{"compound": "clean (100)-oriented MgO surface", "system": "B atom (bonded to 3 F, and to O of the surface) of intact adsorbed BF3, surface concentration Γ = 0.71 nm⁻²", "method": "HSE06 ΔSCF on r2SCAN+rVV10 geometries", "remark": "its lab check passed, but had no case like this", "core-level B 1s binding energy (from the vacuum level of the adsorbate-free surface, calibrated to one measured line) [eV]": 198.59}